Formula  Case  Method  Remark  Stable charge state at the Si VBM [e]  Equilibrium defect charge for the Fermi level at E_C of Si [e]
C on Si's site with added H near the interface of Si3N4 on Si(001)  3.8 Å into the Si from interface 1  TASK  one site in one model; shallow levels aren't counted  1  -1
interstitial H near the interface of SiO2 on Si(111)  0.8 Å into the amorphous SiO2 from interface 2, bonded to 1 O at charge +1, bonded to 1 Si at charge -1  DFT-HSE06  one site in one model; shallow levels aren't counted  1  -1
interstitial H near the interface of Hf0.5Zr0.5O2/SiO2 on Si(001)  2.1 Å into the amorphous SiO2 from interface 2, the first interface of SiO2 with Hf0.5Zr0.5O2, bonded to 1 O at charge +1, bonded to 1 Hf at charge -1  HISS  one site in one model; shallow levels aren't counted  1  -1
interstitial H near the interface of ZrO2/SiO2 on Si(001)  1.6 Å into the amorphous ZrO2 from interface 3, the second interface of SiO2 with ZrO2, bonded to 1 O at charge +1, bonded to 2 Zr at charge -1  HISS  one site in one model; shallow levels aren't counted; its depth differs with its charge  1  -1